First-principles data

[r²SCAN] barium disilicide (BaSi2) [No. 191], (11-20) slab: specific surface energy = 0.35 J m-2
[r²SCAN] Li2Mg2Ag5 (010) [No. 2]: specific surface energy = 0.78 J m-2
[r²SCAN] La2Pd5Cu5 (120) [No. 47]: specific surface energy = 1.37 J m-2
[r²SCAN] NiRu5Al6 (123) [No. 71], non-spin-polarized: specific surface energy = 2.42 J m-2
[r2SCAN+rVV10] Hg8Cd3VTe12 [P1], (01-1) surface (remark: perhaps lowered by a distortion): specific surface energy = 0.37 J m-2
[r²SCAN] Fe8HfSe15 [P1], (100) surface (remark: perhaps lowered by a distortion): specific surface energy = 0.25 J m-2
[r²SCAN] Mn2Pt5Ga (001) [No. 55]: specific surface energy = 1.92 J m-2
[r²SCAN] ordered Ba0.5Ca3.5Ta6O19 (10-11) [No. 146]: specific surface energy = 0.93 J m-2